DFT (r2SCAN) predicts that Mg<sub>3</sub>Cu<sub>4</sub>Ge<sub>4</sub> [No. 71] has a spectral position of the reflectivity minimum of 490 nm and a dip reflectance of 46 %.
DFT (r2SCAN) gives HfMnPt<sub>2</sub> [No. 123] a spectral position of the reflectivity minimum of 410 nm and a dip reflectance of 36 %.
DFT (r2SCAN) gives SrIrAl<sub>9</sub> [No. 194] a spectral position of the reflectivity minimum of 660 nm and a dip reflectance of 62 %.
DFT (r2SCAN) predicts that TaZnGa<sub>2</sub> [No. 119] has a spectral position of the reflectivity minimum of 540 nm and a dip reflectance of 42 %.
DFT (r2SCAN) predicts that ScNiZn<sub>2</sub> [No. 63] has a spectral position of the reflectivity minimum of 620 nm and a dip reflectance of 53 %.
DFT (r2SCAN) gives La2Zn3InAl4 [P-4m2] a spectral position of the reflectivity minimum of 490 nm and a dip reflectance of 57 %.
DFT (r2SCAN) gives LaGa<sub>3</sub>Ge [No. 63] a spectral position of the reflectivity minimum of 700 nm and a dip reflectance of 61 %.
r²SCAN+rVV10 predicts that CaLa<sub>2</sub>Bi<sub>3</sub> [No. 71] has a spectral position of the reflectivity minimum of 610 nm and a dip reflectance of 31 %.
r²SCAN+rVV10 predicts that La<sub>6</sub>Si<sub>2</sub>SbTe<sub>3</sub> [No. 12] has a spectral position of the reflectivity minimum of 630 nm and a dip reflectance of 31 %.
DFT (r2SCAN) predicts that MgCuAu6 [P4/mmm, tetragonal] has a spectral position of the reflectivity minimum of 510 nm and a dip reflectance of 42 %.
r²SCAN+rVV10 predicts that Ba<sub>2</sub>YSe<sub>3</sub> [No. 164] has a spectral position of the reflectivity minimum of 680 nm and a dip reflectance of 3 %.
DFT (r2SCAN) predicts that Mg<sub>4</sub>HfPd<sub>15</sub> [No. 123] has a spectral position of the reflectivity minimum of 670 nm and a dip reflectance of 51 %.
DFT (r2SCAN) gives BaMg<sub>2</sub> [No. 227] a spectral position of the reflectivity minimum of 490 nm and a dip reflectance of 45 %.
DFT (r2SCAN) predicts that ZnPd<sub>2</sub>PtO<sub>6</sub> [No. 65] has a spectral position of the reflectivity minimum of 740 nm and a dip reflectance of 41 %.
DFT (r2SCAN) gives Sc6Ga2CN [Fm-3m] a spectral position of the reflectivity minimum of 540 nm and a dip reflectance of 44 %.
DFT (r2SCAN) gives YRuRhSn [No. 216] a spectral position of the reflectivity minimum of 570 nm and a dip reflectance of 41 %.
r²SCAN+rVV10 gives Ag2CuSnSe3S [Cm, #8] a spectral position of the reflectivity minimum of 500 nm and a dip reflectance of 17 %.
DFT (r2SCAN) predicts that Ce<sub>6</sub>Mg<sub>23</sub>As [No. 225] has a spectral position of the reflectivity minimum of 530 nm and a dip reflectance of 58 %.
DFT (r2SCAN) gives Y<sub>6</sub>C<sub>2</sub>PSe<sub>3</sub> [No. 12] a spectral position of the reflectivity minimum of 410 nm and a dip reflectance of 26 %.
DFT (r2SCAN) predicts that Fe<sub>5</sub>Co<sub>3</sub> [No. 47] has a spectral position of the reflectivity minimum of 470 nm and a dip reflectance of 52 %.
DFT (r2SCAN) gives Ti<sub>5</sub>Te [No. 189] a spectral position of the reflectivity minimum of 530 nm and a dip reflectance of 55 %.
DFT (r2SCAN) predicts that SrPd2Sb2 [P21/m] has a spectral position of the reflectivity minimum of 460 nm and a dip reflectance of 21 %.
DFT (r2SCAN) predicts that Ce<sub>2</sub>RhIr [No. 11] has a spectral position of the reflectivity minimum of 720 nm and a dip reflectance of 53 %.
DFT (r2SCAN) gives (O<sub>2</sub>)Zn<sub>2</sub>F<sub>5</sub> [No. 65] a spectral position of the reflectivity minimum of 530 nm and a dip reflectance of 3 %.